When Al$_{11}$O$_{15}$N in P1, #1 is calculated with r2SCAN meta-GGA, the net spin moment is 0.00 μ_B/atom.
We ran r2SCAN meta-GGA on As$_2$Te$_2$Se in R$\bar{3}$m, #166 and found that its net spin moment is 0.00 μ_B/atom.
When ordered ScSe$_{0.25}$S$_{0.75}$ in Cmmm, #65 is calculated with r2SCAN meta-GGA, the net spin moment is 0.00 μ_B/atom.
When Ti$_5$Pd$_4$P$_4$ in I4/m, #87 is calculated with r2SCAN meta-GGA, the net spin moment is 0.00 μ_B/atom.
When Fe$_2$Ni$_5$Al in P4/mmm, #123 is calculated with r2SCAN meta-GGA, the net spin moment is 1.02 μ_B/atom.
We ran r2SCAN meta-GGA on ZnGaAlS$_4$ in I$\bar{4}$, #82 and found that its net spin moment is 0.00 μ_B/atom.
We ran r2SCAN+rVV10 on BaS$_2$ in C2/c, #15 and found that its net spin moment is 0.00 μ_B/atom.
When YInO$_3$ in P6$_3$cm, #185 is calculated with r2SCAN+rVV10, the net spin moment is 0.00 μ_B/atom.
When Lu2Co2Cl in P63/mmc is calculated with r2SCAN meta-GGA (remark: the magnetic order is undecided), the net spin moment is 0.56 μ_B/atom.
When La3AlO6 in Cmc21 is calculated with r2SCAN meta-GGA, the net spin moment is 0.00 μ_B/atom.
When LiHP$_2$O$_6$ in C2/c, #15 is calculated with r2SCAN meta-GGA, the net spin moment is 0.00 μ_B/atom.
We ran r2SCAN meta-GGA on Ho$_4$PtGa$_{12}$ in Im$\bar{3}$m, #229 (remark: 4f moments left out) and found that its net spin moment is 0.00 μ_B/atom.